Computed values

formula, space group, system, theory, surface energy σ [J m-2]
Nb2O3, C2/c, (201) surface, r2SCAN, 1.69